formula  space group  theory  result
NaBaFeCmO6  F-43m  r2SCAN+U  local magnetic moment on Fe 3.66 Bohr magnetons; Cm magnetic moment 4.88 Bohr magnetons; local magnetic moment on O -0.07 Bohr magnetons
EuCuC2O6  C2/c  r²SCAN  local magnetic moment on Eu 6.36 Bohr magnetons; local magnetic moment on Cu -0.33 Bohr magnetons